HSE gives orthorhombic CaVO<sub>3</sub> a formation energy of -2.90 eV per atom.

r²SCAN gives trigonal AlP<sub>2</sub>O<sub>6</sub>NH<sub>3</sub>F [P3] a formation energy of -2.07 eV per atom.

r²SCAN predicts that trigonal CsGaH<sub>3</sub> [P-3m1] has a formation energy of -0.26 eV per atom.

r²SCAN gives rhombohedral Sr<sub>2</sub>Pt<sub>6</sub>Si [R-3m] a formation energy of -0.83 eV per atom.

r²SCAN gives Pt2InGa [P-6m2] a formation energy of -0.63 eV per atom.

HSE06+D3 predicts that triclinic W<sub>4</sub>Sb(N<sub>2</sub>)(N<sub>3</sub>)<sub>23</sub> [P1] (no spin) has a formation energy of 0.68 eV per atom.

r²SCAN gives MoNiPd [Pmmn] a formation energy of -0.04 eV per atom.

r²SCAN+rVV10 predicts that tetragonal Cs<sub>2</sub>Mg<sub>19</sub>Te<sub>20</sub> [P-4m2] has a formation energy of -1.04 eV per atom.

r²SCAN+U gives tetragonal Sr<sub>2</sub>VO<sub>4</sub> [I4/mmm] a formation energy of -3.01 eV per atom.

r²SCAN gives Zr8W16O63Te [R3] a formation energy of -2.60 eV per atom.

r²SCAN+rVV10 predicts that MnHg8P14S [Cm] has a formation energy of 0.04 eV per atom.

r²SCAN+rVV10 predicts that triclinic K<sub>7</sub>Ga<sub>9</sub>S<sub>16</sub> [P-1] has a formation energy of -1.16 eV per atom.

r²SCAN+rVV10 predicts that SiC [Pm-3n] has a formation energy of -0.04 eV per atom. When SiC (phase not stated) is measured, the formation enthalpy is -65.3 kJ/mol (298 K, marked uncertain).

r²SCAN gives tetragonal Co<sub>3</sub>BeAl<sub>2</sub> [P4/mmm] a formation energy of -0.41 eV per atom.

r²SCAN gives Ru7IrB16 [Imm2] a formation energy of -0.29 eV per atom.

r²SCAN+U+rVV10 predicts that trigonal NiTc<sub>2</sub>O<sub>8</sub> [P-3m1] has a formation energy of -1.49 eV per atom.

r²SCAN gives orthorhombic K<sub>2</sub>ZrO<sub>2</sub>(O<sub>2</sub>) [Cmcm] a formation energy of -2.31 eV per atom.

r²SCAN+U predicts that cubic spinel CoFe<sub>2</sub>O<sub>4</sub> has a formation energy of -1.59 eV per atom. Experimentally, CoFe2O4 (Fd-3m) has a formation enthalpy of -1088.7 kJ/mol (cubic, 298 K).

optB86b-vdW gives Sr2Y2As3 [R-3m] a formation energy of -1.28 eV per atom.

HSE gives orthorhombic RhAs [Pnma] a formation energy of -0.69 eV per atom.

r²SCAN predicts that orthorhombic YbPtInGa [Pnma] has a formation energy of -0.88 eV per atom.

GGA-PBEsol gives tetragonal Hf<sub>2</sub>N<sub>2</sub>Te [I4/mmm] a formation energy of -1.42 eV per atom.

r²SCAN predicts that orthorhombic Y<sub>2</sub>RuIr [Pmma] has a formation energy of -0.51 eV per atom.

r²SCAN gives orthorhombic Ag<sub>16</sub>Hg<sub>7</sub>AlRuSi<sub>7</sub>O<sub>32</sub> [Cmm2] a formation energy of -1.21 eV per atom.